{"formula": "cubic ZnPd3", "sg": "Pm-3m, no. 221", "case": "+1.5% biaxial strain in the (001) plane, other dimensions held", "xc": "r2SCAN+rVV10", "density of states within about 0.2 eV of the Fermi level [states/eV per atom]": 1.030, "mean Fermi velocity [10⁵ m/s]": 3.588}
{"formula": "β-AuTi3", "xc": "OFR2", "density of states within about 0.2 eV of the Fermi level [states/eV per atom]": 0.952}
{"formula": "ZrIrCuIn", "sg": "F-43m", "xc": "optB88-vdW", "density of states within about 0.2 eV of the Fermi level [states/eV per atom]": 0.731, "mean Fermi velocity [10⁵ m/s]": 3.625}
{"formula": "tetragonal Hf2CN", "sg": "I41/amd, no. 141", "xc": "r2SCAN meta-GGA", "density of states within about 0.2 eV of the Fermi level [states/eV per atom]": 0.205}
{"formula": "orthorhombic AgHg3", "sg": "Cmmm, no. 65", "xc": "r2SCAN meta-GGA", "density of states within about 0.2 eV of the Fermi level [states/eV per atom]": 0.275, "mean Fermi velocity [10⁵ m/s]": 11.13}
{"formula": "tetragonal Li8Cr", "sg": "I4/mmm, no. 139", "case": "on the lattice of CrAu8", "xc": "DFT (PBEsol)", "density of states within about 0.2 eV of the Fermi level [states/eV per atom]": 0.413, "spin polarisation near the Fermi level [%]": -13.99, "largest spin moment on one atom [μB]": 4.166}
{"formula": "WVSi2", "sg": "P-6m2", "xc": "DFT-LDA", "density of states within about 0.2 eV of the Fermi level [states/eV per atom]": 0.586, "mean Fermi velocity [10⁵ m/s]": 3.738}
{"formula": "orthorhombic VZr2HfN4", "sg": "Pmmm, no. 47", "case": "on the lattice of HfZr2NbN4", "xc": "GAM", "density of states within about 0.2 eV of the Fermi level [states/eV per atom]": 0.357, "spin polarisation near the Fermi level [%]": 16.45, "largest spin moment on one atom [μB]": 1.988}